At the r²SCAN on r²SCAN+rVV10 geometries level, an N atom (bonded to 2 C and Si) of intact adsorbed SiH3(NiPr2) on adsorbate-free cubic-phase TaN(100) with structural distortion (areal coverage of 0.65 per square nanometer) (remark: the thin slab distorts; the surface is metastable, as it has a lower form; at best metastable, as a reacted form is lower) shows a ground-state q_Bader(N) of -1.51 e.
According to transition-state theory on RPBE//r²SCAN+rVV10, the reaction Ge2H6(g) → Ge2H5* + H* (dissociative adsorption) at the two atoms of one dimer (bare Ge and bare Ge) on otherwise Cl-covered Ge(001)-2×1 (2.56 nm² cell) (remark: r2SCAN+rVV10 missed its lab check on barriers) has a lg(r/s⁻¹) per free surface site, gas → TS, 1 Torr, 300 °C of -3.6, a lg(r/s⁻¹) per free surface site, gas → TS, 1 Torr, 400 °C of -2.8 and a lg(r/s⁻¹) per free surface site, gas → TS, 1 Torr, 500 °C of -2.2.
At the DFT (r2SCAN) level, an Cr-atom interstitial in amorphous SiCN:H film material with hydrogen concentration of 39 at.% (net charge 0, mean of the cells) (remark: the glass is a bond-switching model) shows a Bader atomic charge of Cr at the migration starting point of 1.03 e, a total magnetic moment in the initial state of migration of 4 μ_B, a minimum Cr–neighbour separation at the beginning of the migration path of 1.90 Å and a strain energy of the amorphous host at the initial state of the hop of 3.75 eV.
At the LAK on r²SCAN geometries level, an O atom (bonded to 3 In at 2.04 to 2.10 Å) in amorphous oxide with a metal composition of In:Ga:Zn = 3:2:1 (defect-free quenched configuration #5) (remark: such values missed their lab check; a learned potential made the glass) shows a ¹⁷O QCC (C_Q) of 4.93 MHz.